First-principles data

Within r2SCAN on r2SCAN+rVV10 geometries, intact adsorbed SiH(NMe2)3 on bare NiAl (110) substrate (coverage 1.08 × 10¹⁴ cm⁻²) (remark: at best metastable, as a reacted form is lower) is found to have a surface work function in the presence of the adsorbate of 2.63 eV. Within r2SCAN on r2SCAN+rVV10 geometries, intact adsorbed HCOOH on CoSi₂(111) without adsorbates, its outer trilayer consisting of one Co plane between two Si planes (coverage 0.91 × 10¹⁴ cm⁻²) (remark: at best metastable, as a reacted form is lower) is found to have a surface work function in the presence of the adsorbate of 4.37 eV. Intact adsorbed HBr on bare, unpassivated NiSi(010) (space group No. 62, Pnma setting, b shortest) (coverage 0.89 × 10¹⁴ cm⁻²) was studied in r2SCAN on r2SCAN+rVV10 geometries (remark: the thin slab distorts; the surface is metastable, as it has a lower form; at best metastable, as a reacted form is lower), where its surface work function in the presence of the adsorbate equals 4.29 eV. Intact adsorbed SiMe3(NMe2) on uncovered (0001) face of cobalt (coverage 1.19 × 10¹⁴ cm⁻²) was studied in r2SCAN on r2SCAN+rVV10 geometries, where its surface work function in the presence of the adsorbate equals 3.48 eV. Within r2SCAN on r2SCAN+rVV10 geometries, intact adsorbed NH on uncovered (0001) face of ruthenium (coverage 0.99 × 10¹⁴ cm⁻²) is found to have a surface work function in the presence of the adsorbate of 4.76 eV. The adsorbed product of the step WCl5 → WCl4* + Cl* on uncovered (110) face of molybdenum (coverage 0.89 × 10¹⁴ cm⁻²) was studied in r2SCAN on r2SCAN+rVV10 geometries (remark: the product may have lower forms), where its surface work function in the presence of the adsorbate equals 4.45 eV. Reacted tricarbonyl(2,3-dimethylbutadiene)ruthenium (split into C8H10O2Ru (on Al and Ru) and CO (on Ru)) on bare RuAl (110) substrate (coverage 1.00 × 10¹⁴ cm⁻²) was studied in r2SCAN on r2SCAN+rVV10 geometries (remark: other products may be lower), where its surface work function in the presence of the adsorbate equals 4.42 eV. Intact adsorbed CF on uncovered (111) face of rhodium (coverage 1.01 × 10¹⁴ cm⁻²) was studied in r2SCAN on r2SCAN+rVV10 geometries, where its surface work function in the presence of the adsorbate equals 5.28 eV. Intact adsorbed HCHO on uncovered (111) face of copper (coverage 1.14 × 10¹⁴ cm⁻²) was studied in r2SCAN on r2SCAN+rVV10 geometries, where its surface work function in the presence of the adsorbate equals 4.57 eV. The adsorbed product of the step Hf(NMe2)4 → Hf(NMe2)3* + NMe2* on uncovered (111) face of iridium (coverage 0.98 × 10¹⁴ cm⁻²) was studied in r2SCAN on r2SCAN+rVV10 geometries (remark: the product may have lower forms), where its surface work function in the presence of the adsorbate equals 3.29 eV. Within r2SCAN on r2SCAN+rVV10 geometries, intact adsorbed HfCl4 on bare TiN (100) substrate (coverage 0.86 × 10¹⁴ cm⁻²) is found to have a surface work function in the presence of the adsorbate of 3.64 eV. Within r2SCAN on r2SCAN+rVV10 geometries, reacted B2H6 (rearranged) on clean c-TaN(100) with a distorted structure (coverage 0.65 × 10¹⁴ cm⁻²) (remark: the thin slab distorts; the surface is metastable, as it has a lower form; other products may be lower) is found to have a surface work function in the presence of the adsorbate of 3.54 eV. Within r2SCAN on r2SCAN+rVV10 geometries, reacted TiCl4 (split into Cl3Ti (on Si and Ti) and Cl (on Ti)) on pristine (001) facet of C54-type TiSi₂ (coverage 0.64 × 10¹⁴ cm⁻²) (remark: the thin slab distorts; the surface is metastable, as it has a lower form; other products may be lower) is found to have a surface work function in the presence of the adsorbate of 4.30 eV.